Within LAK on r2SCAN geometries, an H atom (of a hydroxyl; nearest O at 0.975 and 1.79 Å; its O has Ga at 1.95 Å (which has 5 O), In at 2.16 Å (5 O)) at interstitial H (charge +1; as a hydroxyl; nearest metals Ga at 2.4 Å, Ga at 2.4 Å, In at 2.8 Å, In at 2.9 Å and Ga at 3.0 Å) in amorphous In-Ga-O with In:Ga = 1:1 (remark: such values missed their lab check, which had only other elements; a learned potential made the glass; includes a lasting rearrangement of the glass) is found to have a nuclear quadrupole coupling constant C_Q of ²H of 0.262 MHz and a η (EFG) of 0.03.
Ca on Y's site next to Ge on Y's site in cubic Y2O3 (Ia-3) (charge +1, spin 1/2, on the Y site with 6 O at a mean 2.28 Å and the Y site with 6 O at a mean 2.28 Å, about C1 symmetry, nucleus: O with 2 Y at 2.23 to 2.29 Å and 1 Ca at 2.38 Å, with the most spin) was studied in DFT-HSE06, where its local p-channel spin population (PAW-sphere projection) equals 0.681 electrons.
decomposition of surface-bound Al(C2H5) to surface-bound Al and C2H5 on Al-terminated NiAl(100) was studied in rev-vdW-DF2 (remark: this method missed its lab check; the barrier may be too low, as DFT didn't follow the whole path), where its ETS − EIS, with the adsorbed reactant as initial state equals 0.66 eV.
Within DFT-r2SCAN, an In atom (bonded to 6 O; 3.91 Å from the defect) at interstitial H (charge -1; as H on metal; nearest metals Zn at 1.6 Å, In at 1.9 Å, In at 3.1 Å, In at 3.3 Å and Zn at 3.5 Å) in non-crystalline In–Ga–Zn oxide with [In]:[Ga]:[Zn] = 2:1:3 (remark: such values missed their lab check, which had only other elements; a learned potential made the glass; usually not the lowest form at this charge; the sign means little, as η is near 1) is found to have a ¹¹⁵In C_Q of -189 MHz and a η (EFG) of 0.96.